r²SCAN+rVV10 gives RhBrCl2 (C2/m) an electron band mass of 1.80 mₑ.

r2SCAN gives RbSO2F (P21/m) an electron band mass of 1.90 mₑ.

r²SCAN+rVV10 predicts that C₉H₁₆N₂O₃ (P1̄, No. 2) has an electron band mass of 8.90 mₑ.

r²SCAN+rVV10 gives TlNF (P2₁/c, No. 14) an electron band mass of 1.50 mₑ.

r2SCAN predicts that Ba2PtH6 (Cmce) has an electron band mass of 0.47 mₑ.

r2SCAN gives Na₂LaPuS₄ (P2/m, No. 10) an electron band mass of 9.20 mₑ.

r2SCAN predicts that Nb₂Pd₃Se₈ (Pbam, No. 55) has an electron band mass of 0.65 mₑ.

r2SCAN predicts that Er3Ga5O12 (Ia-3d) has an electron band mass of 0.34 mₑ.

r²SCAN+rVV10 predicts that CaYbI₄ (C2/m, No. 12) has an electron band mass of 0.66 mₑ.

r2SCAN predicts that RhPSe (P2₁/c, No. 14) has an electron band mass of 0.57 mₑ.

r²SCAN+rVV10 predicts that C₈H₈DyNO₉ (P1̄, No. 2) has an electron band mass of 4.40 mₑ.

r2SCAN gives Na₈Ga₂O₇ (P2₁/c, No. 14) an electron band mass of 0.39 mₑ.

r2SCAN gives Rb₂KHgF₅ (Immm, No. 71) an electron band mass of 0.69 mₑ.

r2SCAN gives YScTeO₆ (P3̄1c, No. 163) an electron band mass of 1.50 mₑ.

r²SCAN+rVV10 gives C7H4N2O2S2 (P21/c) an electron band mass of 14.00 mₑ.

r2SCAN predicts that Ag₅(PO₄)Te (P4/nmm, No. 129) has an electron band mass of 0.31 mₑ.

r²SCAN+rVV10 predicts that RbSH·H₂O (Cmc2₁, No. 36) has an electron band mass of 0.42 mₑ.

r2SCAN gives Rb2Li2PdO4 (C2/m) an electron band mass of 3.80 mₑ.

r²SCAN+rVV10 gives Na2Ca3PaSe6 (C2/m) an electron band mass of 4.40 mₑ.

r2SCAN gives Ca2BiVO6 (Cmc21) an electron band mass of 14.00 mₑ.

r2SCAN predicts that Mg₃BN₃ (P4/mmm, No. 123) has an electron band mass of 0.32 mₑ.

r2SCAN predicts that MgSn(AsO₄)₂ (C2/m, No. 12) has an electron band mass of 0.40 mₑ.

r²SCAN+U gives PbMnIrO₆ (P3̄1c, No. 163) an electron band mass of 18.00 mₑ.

r2SCAN gives Fr₃Rb₂IO₆ (C2/m, No. 12) an electron band mass of 0.35 mₑ.